P42/nmc tetragonal ZrO$_{2}$ containing 12.5% cerium on the metal sites, clamped to the polar phase's (111) plane at 0% biaxial strain, in its own lowest orientation, one quasi-random Zr28Ce4O64 cell
functional: r2SCAN+rVV10
Z*(Ce), mean: 5.44 e
Z*(Zr), mean: 5.51 e
Z*(O), mean: -2.75 e

polar orthorhombic (Pca21) HfO2 with Ce on 6.25% of the cation sites, with the dopants filling adjacent cation planes in turn, normal to the polar phase's b axis, stress-free, Hf30Ce2O64 cell
functional: r2SCAN+rVV10
Z*(Ce), mean: 5.45 e
Z*(Hf), mean: 5.24 e
Z*(O), mean: -2.63 e

polar orthorhombic (Pca21) ZrO2 with Ce on 6.25% of the cation sites, with the dopants filling adjacent cation planes in turn, normal to the polar phase's c axis, stress-free, Zr30Ce2O64 cell
functional: r2SCAN+rVV10
Z*(Ce), mean: 5.54 e
Z*(Zr), mean: 5.41 e
Z*(O), mean: -2.71 e